DFT results

Σ83 (735)[11-2] symmetric tilt grain boundary in rock-salt ZrN / PBEsol (remark: not checked against measurements) / grain boundary energy: 2.554 J/m2